{"compound": "TaW2Mo", "space_group": "Immm, no. 71", "method": "EAM (force field)", "incompressibility [GPa]": 259}
{"compound": "RbNaPb2As2", "space_group": "Cm", "method": "PBEsol", "incompressibility [GPa]": 23}
{"compound": "KNa2Au3C6", "space_group": "C2/m, no. 12", "method": "PET-OMat-S (machine-learned potential)", "incompressibility [GPa]": 40}
{"compound": "RhAuIn4", "space_group": "P4/mmm, no. 123", "method": "PBEsol", "incompressibility [GPa]": 92}
{"compound": "HfNi6Zn", "space_group": "P-6m2, no. 187", "method": "PBEsol", "incompressibility [GPa]": 195}
{"compound": "Hf5TaW2C8", "space_group": "P2/m, no. 10", "method": "MACE-MPA-0 (machine-learned potential)", "incompressibility [GPa]": 331}
{"compound": "YRuIrSi2", "space_group": "I-4m2, no. 119", "method": "HSE06", "incompressibility [GPa]": 178}
{"compound": "Rb2TiBrCl5", "space_group": "I4mm", "method": "r2SCAN", "incompressibility [GPa]": 15}
{"compound": "Fr3KBrCl3", "space_group": "Amm2, no. 38", "method": "r2SCAN", "incompressibility [GPa]": 14}
{"compound": "Sc5Sb2As2S", "space_group": "Imm2", "method": "MACE-MPA-0 (machine-learned potential)", "incompressibility [GPa]": 72}
{"compound": "Ni4Au2Cu3", "space_group": "C2/m", "method": "EAM (force field)", "incompressibility [GPa]": 114}
{"compound": "Sr2AgZn", "space_group": "Amm2, no. 38", "method": "PBEsol", "incompressibility [GPa]": 29}
{"compound": "CaAg4P2", "space_group": "P42/mnm, no. 136", "method": "PBEsol", "incompressibility [GPa]": 96}
{"compound": "SrCaPt6Ga4", "space_group": "P6/mmm, no. 191", "method": "SevenNet-0 (machine-learned potential)", "incompressibility [GPa]": 139}
{"compound": "Pt3Au", "space_group": "Pm-3m, no. 221", "method": "PBEsol", "incompressibility [GPa]": 258}
{"compound": "SrZnIn3", "space_group": "Fmm2", "method": "PBEsol", "incompressibility [GPa]": 47}
{"compound": "Sr2PtSn6", "space_group": "P-3m1, no. 164", "method": "PBEsol", "incompressibility [GPa]": 54}
{"compound": "Ca4BiTe2I", "space_group": "I4/mmm, no. 139", "method": "PET-MAD-S 1.6 (machine-learned potential)", "incompressibility [GPa]": 36}
{"compound": "Ba8Pt3S", "space_group": "R-3m, no. 166", "method": "HSEsol", "incompressibility [GPa]": 16}
{"compound": "SiGeS4", "space_group": "I41/a, no. 88", "method": "MACE-MPA-0+D3(BJ) (machine-learned potential)", "incompressibility [GPa]": 23}
{"compound": "Zr4Se2TeS5", "space_group": "Cm, no. 8", "method": "rVV10", "incompressibility [GPa]": 34}
{"compound": "Rh5Cu", "space_group": "C2/m", "method": "MACE-MPA-0 (machine-learned potential)", "incompressibility [GPa]": 248}
{"compound": "orthorhombic InS", "space_group": "Pnnm", "method": "PBEsol", "incompressibility [GPa]": 33}
{"compound": "FrAgSnCl2F4", "space_group": "C2", "method": "r2SCAN", "incompressibility [GPa]": 17}